Calculated properties

Crystal	Symmetry	System	Method	Remark	Result
CuIn5	Cmmm	-	optB88-vdW	doubtful: it includes the strain energy of another functional's geometry	heat of formation 0.17 eV atom⁻¹
C12H11Cl3CoN6	P-1	-	r2SCAN+D3(BJ)	without LO-TO splitting	highest optical phonon frequency at Γ 3434 cm^-1
TaFeTe2	P3m1	spins up-up-down	rVV10	-	a 4.106 Å; length of lattice vector c 6.823 Å; volumetric mass density 8.202 g/cc; average nearest-neighbour interatomic distance 2.570 Å
bcc Sn	Im-3m	at 3 GPa	r²SCAN	-	density of states N(E) averaged over approximately E_F ± 0.2 eV 0.527 states/eV per atom; average Fermi velocity 16.11 10⁵ m/s
CrHO3Sr2	Immm	-	r²SCAN	not the ground state	net spin moment 0.43 Bohr magnetons per atom
Mg3BN3 (magnesium boron nitride)	P4/mmm	-0.75% biaxial strain in the (100) plane	SOGGA11	-	min. optical phonon freq. at Γ (imag. as negative) 139.3 cm^-1
Cr13CoIr2	P4/mmm	on the lattice of Fe13CoIr2	r²SCAN	doubtful	stiffness matrix element C13 112.7 GPa; stiffness matrix element C33 353.4 GPa; stiffness matrix element C44 146.9 GPa; maximum atom-resolved spin moment 2.342 μB; Hill-averaged Poisson ratio 0.218; polycrystalline longitudinal elastic wave velocity v_l 6.226 km s⁻¹
CdPbTe2	C2/m	-	r²SCAN	-	average volume per atom 31.4 A^3/atom
GeMn2Sn	I4mm	+3% biaxial strain in the (001) plane, other dimensions held	r2SCAN-L	-	density of states N(E) averaged over approximately E_F ± 0.2 eV 0.882 states/eV per atom; average Fermi velocity 1.220 10⁵ m/s; strain-induced change in total energy 22.09 meV/atom; avg. in-plane stress (+ = tension) 8.031 GPa
Ni3Se2Tl2	R-3m	-	PET-OMat-S (machine-learned potential)	-	average volume per atom 18.9 A^3/atom
C2V5Zn	Immm	-	HSE06	-	calculated electronic band gap 0.00 eV
BaGa6Ru	P4/mmm	-	SevenNet-0 (machine-learned potential)	-	min. optical phonon freq. at Γ (imag. as negative) 46.65 cm^-1
BiLa3Se2	P-3m1	+0.5% biaxial strain in the (0001) plane	r²SCAN	-	relative change in the (0001) interplanar spacing -0.559 %
C4H20Cl6Ir2O6	P-1	-0.8% biaxial strain in the (001) plane	r2SCAN+D3(BJ)-ATM	doubtful	m_h* (harmonic average over directions) 8.108 m_e
Be4Hg2Se3Te3	P3m1	-	rSCAN	doubtful: the gap is so narrow that the bands may be inverted	electron effective mass 0.13 m_e
CoPd5	C2/m	-	MACE-MPA-0 (machine-learned potential)	-	bulk modulus B 154 GPa